When K2MoO3(SeO3) (space group P21/c) is calculated with DFT (r2SCAN), the ν of the strongest IR band is 809 1/cm, the maximum IR mode intensity is 892 km/mol, the total IR intensity is 4464 km/mol and the wavenumber of the highest-lying longitudinal polar phonon is 933 1/cm.
When Ni<sub>2</sub>FeRhO<sub>6</sub> (space group R3) (absolute temperature 300 K) is calculated with r2SCAN+U, the cubic anharmonic force as a percentage of the harmonic force at classical thermal displacements is 16, the percentage share of four-phonon interactions in the scattering of heat-conducting phonons is 3 and the percentage contribution of tunneling to thermal conductivity is 2.
When n-type carriers in Cs<sub>2</sub>KRh(CN)<sub>6</sub> (space group P2<sub>1</sub>/c) is calculated with HSE06 + SOC (remark: The electrons are so heavy that they may hop rather than move in bands, which the calculation assumes), the Seebeck coefficient α for a doping density of 1e+18/cm³ at 300 K is -750 μV K⁻¹, the Seebeck coefficient α for a doping density of 1e+19/cm³ at 300 K is -552 μV K⁻¹, the Seebeck coefficient α for a doping density of 1e+20/cm³ at 300 K is -353 μV K⁻¹ and the Seebeck coefficient α for a doping density of 1e+21/cm³ at 300 K is -149 μV K⁻¹.
We ran DFT (r2SCAN) on Si3C (space group P-4m2) and found that its F<sub>vib</sub>(50 K) is 78 meV per atom, its F<sub>vib</sub>(100 K) is 77 meV per atom, its F<sub>vib</sub>(200 K) is 71 meV per atom, its F<sub>vib</sub>(298 K) is 60 meV per atom, its F<sub>vib</sub>(600 K) is -10 meV per atom and its F<sub>vib</sub>(1000 K) is -157 meV per atom.